* the gas-phase dissociative ionization e⁻ + MnI(CO)4 → MnI(CO)3 + CO⁺ + 2 e⁻: r2SCAN-D4//ωB97X-D3(BJ) (remark: not checked against measurements; a ground state's spin is unsure) reaction threshold energy from thermochemistry at 0 K 15.19 eV
* the first intermediate in the aqueous cleavage of the Si-Ge bond of Si(GeH3)F2-GeH3 (a cluster model of SiGe) by HF, 3 further explicit waters, etchant at 1 mol/L, associative path; at this point: adduct: ωB97M-V/SMD//B3LYP-D4 Wiberg bond order between the central Si and the leaving Ge 0.91, intrinsic atomic orbital partial charge on the central silicon atom 1.27 e, IAO charge q(Ge) of the leaving atom 0.14 e
* amorphous InGaZnO4, O atom (bonded to 3 In and 1 Zn; 2.65 Å from the defect) at an O vacancy holding one H (charge +1; as H on metal; the missing O was bonded to 3 In and 1 Ga; nearest metals In at 2.1 Å, In at 2.2 Å, Ga at 2.3 Å, In at 2.3 Å and Ga at 3.3 Å): r2SCAN (remark: such values missed their lab check; a learned potential made the glass) ¹⁷O quadrupole coupling C_Q (eQV_zz/h) 4.34 MHz, asymmetry parameter of the nuclear quadrupole interaction 0.47
* gas-phase dissociative electron attachment e⁻ + AlMeCl2 → AlMeCl + Cl⁻: ωB97M-V//ωB97X-D3(BJ) (remark: not checked against measurements) reaction threshold energy from thermochemistry at 0 K 1.59 eV
* polar-oriented GaN with Si3N4 overlayers, N atom (bonded to 3 Si at 1.69 to 2.14 Å; 2.7 Å from the defect's centre; 3.4 Å into the amorphous Si3N4 from the interface at the Ga face (0001) of GaN) at an N vacancy (charge -1; 3.7 Å into the amorphous Si3N4 from the interface at the Ga face (0001) of GaN) in a stack: PBEsol ΔSCF on HSE06 geometries (remark: atoms' shifts narrowly missed their lab check; one small model of the interface; includes a wider rearrangement of the stack; atoms move off their sites; not converged with the cell's size) N 1s core-level shift (CLS) referenced to the same atom in the defect-free cell -1.41 eV, N 1s initial-state shift referenced to the same atom without the defect -0.84 eV
* an isolated pair of neutral P and Kr atoms, lowest electronic state found, relative to the separate atoms: scalar-relativistic PBE0 (remark: not checked against measurements) interaction energy at a separation of 3 Å 0.234 eV, interaction energy at a separation of 3.25 Å 0.099 eV, interaction energy at a separation of 3.5 Å 0.038 eV
* a parallel bilayer of MoS2 in AbA BcB stacking, at +2% biaxial strain, sites lettered from the bottom, anions in capitals: LDA (remark: not checked against measurements) calculated E_gap 0.78 eV
* SiO2 glass, reaction Si-O + HCl → Si-Cl + H-O of one molecule with one Si-O bond, single 1.63 Å bond picked for low TS energy, attacked Si 4-fold coordinated by O, leaving O 2-fold coordinated by Si, bond angle at that O 122°: transition-state theory on r2SCAN+rVV10 (remark: not checked against measurements; a learned potential made the glass; the highest of 2 saddles; rough, as the saddle's unstable mode wasn't resolved; no tunnelling or back reaction) decadic logarithm of the kinetic prefactor in s⁻¹ with the zero-point vibrational term at 25 °C 10.9, common logarithm of the rate constant in s⁻¹ at T = 400 °C, given a molecule neighboring the bond 2.2, log10 of the reaction rate per bond in s⁻¹ at 400 °C, in equilibrium with the gas at 1 bar -0.8, decadic logarithm of the kinetic prefactor in s⁻¹ with the zero-point vibrational term at 400 °C 11.1, common logarithm of the rate constant in s⁻¹ at T = 900 °C, given a molecule neighboring the bond 6.0, log10 of the reaction rate per bond in s⁻¹ at 900 °C, in equilibrium with the gas at 1 bar 1.9